* reaction AlH(CH3)2* → AlH(CH3)* + CH3* on Al-terminated RuAl(100) precovered with 2.5 (EtCp) per nm², surface cell area 1.61 nm²: rev-vdW-DF2 (remark: this method puts whole depositions too far uphill; the layer rearranges into a higher form than its reference, and a lower one may exist; the search may have missed a lower arrangement of the layer) reaction energy relative to isolated adsorbed species, without coadsorbate interactions 0.23 eV
* amorphous InGaZnO4 of low density (5.24 g/cm³), In atom (neighbours O at 2.07, 2.08 and 2.15 Å; nearest metal Ga at 2.93 Å; 1.99 Å from the defect) with the most spin in its sphere at an O vacancy with one H 2.5 Å away (charge 0; as H on metal; the missing O was bonded to 1 In, 1 Ga and 1 Zn; the metals nearest to the vacant site are In at 2.0 Å, Zn at 2.2 Å, In at 2.6 Å, Ga at 3.1 Å and Zn at 3.1 Å): LAK on r²SCAN geometries (remark: not checked against measurements; a learned potential made the glass; the isotropic part lacks core polarization; this form is never the stable one in HSE06) ¹¹⁵In isotropic hyperfine coupling constant 4306 MHz, principal ¹¹⁵In hyperfine coupling constant of least magnitude 4183 MHz, principal value of A(¹¹⁵In) with the second-largest magnitude 4185 MHz, ¹¹⁵In hyperfine interaction along the principal axis of strongest coupling 4550 MHz
* Si dangling bond (backed by one Ge, one O and one Si) with Sb in place of the Si near the interface of SiO2 on Si0.5Ge0.5(001) strained to Si, depth in Si₀.₅Ge₀.₅ = 0.7 Å, relative to interface 2: r2SCAN (remark: one site in one model; shallow levels aren't counted) stable charge state across the Si₀.₅Ge₀.₅ band gap 0.00 e
* m-hafnium oxide, defect pair of a substitutional Mg impurity at the Hf site and interstitial Li, charge 0, spin 1/2, about C1 symmetry, nucleus: O with 1 Li at 2.01 Å, 2 Hf at 2.03 to 2.13 Å and 1 Mg at 2.07 Å, 2.68 Å from the atom with the most spin: HSE06 (remark: this charge is never the stable one) oxygen-17 hyperfine interaction tensor eigenvalue closest to zero -1.35 MHz, principal component of A(¹⁷O) with the second-largest magnitude -1.41 MHz, ¹⁷O A-tensor eigenvalue of largest magnitude -20.4 MHz, core-polarisation term of the isotropic ¹⁷O HFCC 5.11 MHz
* interstitial C in a stack of amorphous HfO2 and amorphous SiO2 between TiN(001) electrodes with 1.7 more O per nm², in the electrode's outer plane at interface 1 (with the amorphous HfO2), 8.6×10¹³ per cm²: r2SCAN (remark: one site in one model) length of the shortest bond formed by the C atom, with N 1.380 Å, Q_Bader(C) -0.85 e
* HZO (space group P1̄, No. 2), interstitial Cr, alloy with ordered site occupancies, growth conditions best suited to forming the defect, μ_Cr − μ_Cr(elemental) = 0 eV: r²SCAN with HSE06 band edges (remark: a lower state may be missing; the defect may not keep this charge in a larger cell; an unsure finite-size correction; not checked against measurements) formation energy (charge +6, Fermi level at VBM) -7.81 eV
* T-phase (P42/nmc) ZrO₂ (110) film with 6 layers of metal ions and vacuum on both sides, 2 adsorbed H₂O per face per 26 Å² surface unit cell, indices based on a 3.6 × 3.6 × 5.2 Å unit cell: HSE06 on r²SCAN+rVV10 geometries (remark: not checked against measurements; the bare film is only metastable; sensitive to the arrangement of H) ΔIP vs. bare film (bulk VBM reference, mean of both surfaces) -2.03 eV
* amorphous indium gallium zinc oxide with an atomic ratio of In:Ga:Zn = 1:2:1, Zn atom (bonded to 4 O; 3.92 Å from the defect) at an O vacancy (charge +2; the missing O was bonded to 1 In, 1 Ga and 1 Zn; nearest metals Zn at 2.5 Å, In at 2.8 Å, Ga at 2.9 Å, Ga at 3.2 Å and Zn at 3.3 Å): LAK on r²SCAN geometries (remark: such values missed their lab check; a learned potential made the glass; the sign means little, as η is near 1) ⁶⁷Zn quadrupolar coupling constant C_Q -19.0 MHz
* Cl substituting for Si at the coincidence interface of B20 CoSi(001) with TiN(001), one impurity atom per 0.77 nm², near-coincidence match of 4:9 surface cells, in-plane rotation 0°, misfit accommodated by straining TiN -2.4% and -2.4%: r2SCAN (remark: this method missed its lab check; an idealized interface, with no sites tried inside the TiN; r2SCAN probably overstates its magnetism; the host has moments that may be an artifact; the interface was relaxed in a higher electronic state) free-surface minus interface segregation energy per solute atom (Rice-Wang, negative = embrittling), with the solute on the CoSi fracture surface -2.10 eV, change in work of separation per unit area, solute on the CoSi fracture surface -0.44 J/m2
* alpha-alumina, substitutional Cl impurity at the O site, net magnetization 1 μB (q = 0), 0 μB (q = -1): DD-r²SCAN (remark: one charge is never the lowest (negative U); such values missed their lab check) reorganization energy in charge state 0, from the optimized geometry of charge state -1 2.00 eV, Huang–Rhys factor S for relaxation in charge state 0 from the geometry of charge state -1 33, effective vibrational energy ħΩ of the charge 0 state along the 0/-1 configuration coordinate 54 meV, reorganization energy in charge state -1, from the optimized geometry of charge state 0 1.78 eV, Huang–Rhys factor S for relaxation in charge state -1 from the geometry of charge state 0 27, effective vibrational energy ħΩ of the charge -1 state along the 0/-1 configuration coordinate 59 meV
* an adlayer of NH on Rh(100), 1.16 nm² cell: rev-vdW-DF2 (remark: lies above a mixture of thinner and denser layers in rev-vdW-DF2) average formation energy per adsorbate at a coverage of 8.6 nm⁻², relative to gas-phase NH₃ and H₂ 0.03 eV
* amorphous indium gallium zinc oxide with an atomic ratio of In:Ga:Zn = 10:1:1, O atom (neighbours In at 2.00 Å (which has 5 O), In at 2.09 Å (5 O), In at 2.12 Å (6 O)), quenched structure 7, no defects: LAK ΔSCF on r²SCAN geometries (remark: not checked against measurements; a learned potential made the glass) ΔBE(O 1s) relative to the O mean in the defect-free film -0.23 eV
* bare, distorted (100) surface of cubic TaN, Se atom (in HSe; bonded to H, and to 2 Ta of the surface) of reacted H2Se (split into HSe (on Ta) and H (on N)), at a coverage of 0.65/nm²: r²SCAN ΔSCF on r²SCAN+rVV10 geometries (remark: its lab check passed, but had no case like this; the thin slab distorts; the surface is metastable, as it has a lower form; the slab is probably too thin, so it may be 0.4 eV off; its calibration, in a metal, may not carry over; other products may be lower) Se 3d5/2 binding energy (referenced to the Fermi level, calibrated to one measured line) 54.82 eV
* carbon (space group Fd3̄m, No. 227), defect pair of a substitutional Al impurity and a substitutional B impurity, charge +1, spin 1/2, about Cs symmetry, nucleus: C with 3 C at 1.50 to 1.52 Å and 1 Al at 1.80 Å, 2.88 Å from the atom with the most spin, mean of 2 alike: DD-PBE0 on HSE06 geometries (remark: probably depends on the cell's size) isotropic ¹³C hyperfine coupling constant 5.14 MHz, b(¹³C) (where A∥ = a + 2b) 6.52 MHz, site spin magnetisation (Voronoi-cell integration) 0.049 electrons
* gaseous TaF4(OiPr), name: tetrafluoro(isopropoxo)tantalum: G0W0@ωB97X-D3(BJ)//ωB97X-D3(BJ) (remark: not checked against measurements) binding energy of the occupied level numbered 19 from the HOMO, degenerate sets counted once 25.6 eV, binding energy of the occupied level numbered 20 from the HOMO, degenerate sets counted once 32.0 eV, binding energy of the occupied level numbered 21 from the HOMO, degenerate sets counted once 35.7 eV, binding energy of the occupied level numbered 22 from the HOMO, degenerate sets counted once 36.4 eV
* zinc oxide (space group P6₃mc, No. 186), wurtzite, (0001)[11̄00] shear under constant 2 GPa hydrostatic tension, other stress components relaxed, stress and strain relative to the hydrostatic state: r2SCAN true shear stress τ at γ = 1.4% 0.57 GPa, true shear stress τ at γ = 3.5% 1.39 GPa, true shear stress τ at γ = 7% 2.71 GPa, true shear stress τ at γ = 10.5% 3.94 GPa, true shear stress τ at γ = 14% 5.07 GPa, true shear stress τ at γ = 17.5% 6.12 GPa